When Cd3SeTe2 (C222) is calculated with DFT (PBE), the average volume per atom is 30.0 A^3/atom.
When TbFeP2 (P4/nmm, tetragonal) is calculated with DFT (PBE), the formation enthalpy is -1.00 eV/atom.
When body-centered cubic Nb is calculated with DFT (PBE), the length of lattice vector a is 3.303 angstrom, the density ρ is 8.566 g/cm3, the average nearest-neighbor distance is 2.860 angstrom and the minimum distance from Nb to any other atom is 2.860 angstrom. In experiments on it, a = 3.301 Å (cubic) and the density is 8.57 g/cm³ (cubic, 298 K).
When Ga4Al2P3Sb3 (P-4m2, tetragonal) (uniaxial strain ε = +2.4% along [110]) is calculated with DFT (PBE), the length of lattice vector a is 4.177 angstrom, the c-axis lattice parameter is 17.48 angstrom, the density ρ is 4.308 g/cm3, the average nearest-neighbor distance is 2.503 angstrom, the minimum distance from Al to its nearest neighbors is 2.448 angstrom and the maximum first-shell Al–neighbour separation r_max is 2.645 angstrom.
When YNbO4 (Cmmm, orthorhombic) is calculated with DFT (PBE), the electron effective mass m* is 0.89 m₀.
When Ga3P2As (P3m1, trigonal) is calculated with GFN1-xTB (tight binding), the isotropic shear modulus μ (Hill approximation) is 35.35 GPa, the E_VRH is 89.78 GPa, the C11 is 117.8 GPa, the C12 is 42.69 GPa, the C13 is 34.86 GPa and the C33 is 124.4 GPa.
When Pb2TiReO6 (Fm-3m, cubic) (fixed Ca2TiReO6 cell) is calculated with revTPSS (remark: doubtful), the DOS within ~0.2 eV of EF is 0.406 states/eV per atom.
When CaSrSn2O6 (P4/mmm, tetragonal) is calculated with DFT (PBE) (remark: without LO-TO splitting), the maximum zone-center phonon frequency (no LO-TO splitting) is 756 cm-1.